First-principles data

CHOH adsorbed on Ru(0001) precovered with 2.9 tmm per nm², 1.02 nm² cell, tmm: trimethylenemethane
functional: rev-vdW-DF2
remark: an adsorbed state may be short-lived
Bader net charge Q_ads: -0.44 e
Δφ on adsorption: -0.06 eV
highest harmonic vibrational frequency of the adsorbate: 3489 cm^-1

CH3 adsorbed on Mo(110) precovered with 1.7 C6H6 per nm², 1.75 nm² cell
functional: rev-vdW-DF2
Bader net charge Q_ads: -0.55 e
Δφ on adsorption: -0.06 eV
highest harmonic vibrational frequency of the adsorbate: 2851 cm^-1